{"compound": "Mo4AlS8 (molybdenum aluminum sulfide)", "space_group": "I-4m2", "system": "substitutional Br impurity at the S site (Br_S) (3-fold site), 1 in every 16 substituted", "method": "r2SCAN meta-GGA", "N(E) within ~0.4 eV of EF [states/eV per atom]": 0.278, "spin polarization P close to the Fermi level [%]": -15.10, "net spin magnetization integrated over the cell [μ_B]": 0.997, "largest single-site spin moment (m_max) [μ_B]": 0.236}
{"compound": "Sc6GaAlC2 (scandium gallium aluminum carbide)", "space_group": "P4/mmm", "method": "optB88-vdW", "remark": "doubtful: the average over energy may be far from the value at the Fermi level itself, and can even change the other way", "N(E) within ~0.4 eV of EF [states/eV per atom]": 0.322}